{"formula": "imidazole adsorbed on amorphous SiO2 with 4.1 OH per nm²", "case": "molecular adsorption, coverage 0.69 nm⁻²", "xc": "r²SCAN+rVV10", "remark": "one small patch, and a learned potential made the glass; the surface is metastable, as it has a lower form", "shortest O-H···N hydrogen bond length, from surface H to acceptor N [angstrom]": 1.60, "largest change in carbon-nitrogen bond length on adsorption [angstrom]": -0.010}